Simulation summary

r2SCAN run on ZrPdAs2 (P4/nmm) finished: 4d-projected electron count per Zr site in the occupied bands = 3.0, centre of gravity of the occupied Zr 4d states with respect to the Fermi energy = -2.86 eV, 4d-projected electron count per Pd site in the occupied bands = 9.3, centre of gravity of the occupied Pd 4d states with respect to the Fermi energy = -3.16 eV, 4s-projected electron count per As site in the occupied bands = 1.6, centre of gravity of the occupied As 4s states with respect to the Fermi energy = -11.50 eV
r²SCAN+rVV10 run on C3H2N2O3 (P21/c) finished: 2p-projected electron count per C site in the occupied bands = 1.9, centroid of the occupied C 2p PDOS (E_VBM = 0) = -6.34 eV, 1s-projected electron count per H site in the occupied bands = 0.5, centroid of the occupied H 1s PDOS (E_VBM = 0) = -8.11 eV, 2p-projected electron count per O site in the occupied bands = 4.6, centroid of the occupied O 2p PDOS (E_VBM = 0) = -3.14 eV
r²SCAN+rVV10 run on Ba2CuSi (R3m, rhombohedral) finished: 5p-projected electron count per Ba site in the occupied bands = 6.0, centre of gravity of the occupied Ba 5p states with respect to the Fermi energy = -14.13 eV, 3d-projected electron count per Cu site in the occupied bands = 9.8, centre of gravity of the occupied Cu 3d states with respect to the Fermi energy = -3.14 eV, 3p-projected electron count per Si site in the occupied bands = 4.1, centre of gravity of the occupied Si 3p states with respect to the Fermi energy = -1.89 eV
r²SCAN+U run on Sr3Fe2PdO9 (P-3m1, trigonal) finished: 3d-projected electron count per Fe site in the occupied bands = 5.6, centre of gravity of the occupied Fe 3d states with respect to the Fermi energy = -5.87 eV, 4d-projected electron count per Pd site in the occupied bands = 7.8, centre of gravity of the occupied Pd 4d states with respect to the Fermi energy = -4.02 eV, 2p-projected electron count per O site in the occupied bands = 5.1, centre of gravity of the occupied O 2p states with respect to the Fermi energy = -2.46 eV
r2SCAN run on Y3Zn9Ga2 (Immm, orthorhombic) finished: 4d-projected electron count per Y site in the occupied bands = 2.7, centre of gravity of the occupied Y 4d states with respect to the Fermi energy = -2.07 eV, 3d-projected electron count per Zn site in the occupied bands = 9.9, centre of gravity of the occupied Zn 3d states with respect to the Fermi energy = -7.46 eV, 4s-projected electron count per Ga site in the occupied bands = 1.4, centre of gravity of the occupied Ga 4s states with respect to the Fermi energy = -6.68 eV
r²SCAN+rVV10 run on AgAsSe3F6 (C2/m) finished: 4p-projected electron count per Se site in the occupied bands = 3.7, centroid of the occupied Se 4p PDOS (E_VBM = 0) = -3.18 eV, 2p-projected electron count per F site in the occupied bands = 5.5, centroid of the occupied F 2p PDOS (E_VBM = 0) = -5.08 eV
r2SCAN run on ZrCu2Cd (Fm-3m) finished: 4d-projected electron count per Zr site in the occupied bands = 3.6, centre of gravity of the occupied Zr 4d states with respect to the Fermi energy = -2.05 eV, 3d-projected electron count per Cu site in the occupied bands = 9.7, centre of gravity of the occupied Cu 3d states with respect to the Fermi energy = -3.19 eV, 4d-projected electron count per Cd site in the occupied bands = 9.9, centre of gravity of the occupied Cd 4d states with respect to the Fermi energy = -8.91 eV
r2SCAN run on ScZrFe4 (F-43m, cubic) finished: 3d-projected electron count per Sc site in the occupied bands = 1.9, centre of gravity of the occupied Sc 3d states with respect to the Fermi energy = -1.82 eV, 4d-projected electron count per Zr site in the occupied bands = 3.2, centre of gravity of the occupied Zr 4d states with respect to the Fermi energy = -2.16 eV, 3d-projected electron count per Fe site in the occupied bands = 6.8, centre of gravity of the occupied Fe 3d states with respect to the Fermi energy = -2.39 eV
r2SCAN run on Hf2C (Pnma) finished: 5d-projected electron count per Hf site in the occupied bands = 2.9, centre of gravity of the occupied Hf 5d states with respect to the Fermi energy = -2.27 eV, 2p-projected electron count per C site in the occupied bands = 3.4, centre of gravity of the occupied C 2p states with respect to the Fermi energy = -3.44 eV
r²SCAN+U run on Sr2UMoO6 (P21/c, monoclinic) finished: 2p-projected electron count per O site in the occupied bands = 4.9, centroid of the occupied O 2p PDOS (E_VBM = 0) = -3.58 eV
r2SCAN run on CaYIrGa (Amm2, orthorhombic) finished: 4d-projected electron count per Y site in the occupied bands = 2.0, centre of gravity of the occupied Y 4d states with respect to the Fermi energy = -2.20 eV, 5d-projected electron count per Ir site in the occupied bands = 8.3, centre of gravity of the occupied Ir 5d states with respect to the Fermi energy = -2.43 eV, 4s-projected electron count per Ga site in the occupied bands = 1.4, centre of gravity of the occupied Ga 4s states with respect to the Fermi energy = -6.54 eV
r2SCAN run on Tutton salt K2Zn(SeO4)2·6H2O finished: 3p-projected electron count per K site in the occupied bands = 6.0, centroid of the occupied K 3p PDOS (E_VBM = 0) = -10.89 eV, 3d-projected electron count per Zn site in the occupied bands = 10, centroid of the occupied Zn 3d PDOS (E_VBM = 0) = -3.20 eV, 1s-projected electron count per H site in the occupied bands = 0.4, centroid of the occupied H 1s PDOS (E_VBM = 0) = -6.63 eV